With PBE, we obtain for Fe$_{3}$CoNi$_{2}$ (space group C2/m) a mean density of states in a window of roughly ±0.2 eV centred on E$_{F}$ of 0.880 states/eV per atom, a spin polarisation near the Fermi level of -59.88 % and a maximum local spin moment of 2.631 Bohr magnetons.
With PBEsol, we obtain for AgCuSn (space group I4/mmm) (remark: doubtful: it includes the strain energy of another functional's geometry) a formation energy of 0.03 eV atom⁻¹.
With PBEsol, we obtain for a (11-20)-oriented ordered In$_{0.5}$Ga$_{0.5}$Te surface (space group R-3m) (slab thickness = 8.5 Å) a WF of 4.62 eV.
With r²SCAN, we obtain for a (010)-oriented ordered Ta$_{0.5}$Nb$_{0.5}$Al$_{3}$ surface (space group C2/m) (slab thickness = 5.8 Å) a mean density of states in a window of roughly ±0.2 eV centred on E$_{F}$ of 0.577 states/eV per atom.